Compound & Symmetry & Theory & Result \\
\hline
VNi$_2$Cu$_3$O$_6$ & C2/m & r2SCAN & density 5.89 g/cc; energy relative to the most stable decomposition products 45 meV atom⁻¹; cohesive energy per atom 4.87 eV/atom; total density of states (TDOS) at E$_F$ 0.17 per eV per atom \\
bismuth iron chromium oxide & P2$_1$ & r²SCAN+U & density 8.55 g/cc; energy relative to the most stable decomposition products 24 meV atom⁻¹ \\
AlRhRuZr & P4/nmm & r2SCAN & density 8.68 g/cc; energy relative to the most stable decomposition products -29 meV atom⁻¹; cohesive energy per atom 6.23 eV/atom; total density of states (TDOS) at E$_F$ 0.11 per eV per atom \\
LiCaBr5 & Pnma & r2SCAN & density 3.43 g/cc; energy relative to the most stable decomposition products 39 meV atom⁻¹; cohesive energy per atom 2.92 eV/atom \\